Calculated properties

Compound, Space group, System, Method, Remark, Volume [Å³ per atom]
Ba₃ZrTi₂O₉, Pmm2, +2% axial strain in the [001] direction, rigid-ion Morse (force field), doubtful, 13.7
ordered GaP₀.₅Sb₀.₅, P3m1, -, GGA-PBE, -, 25.3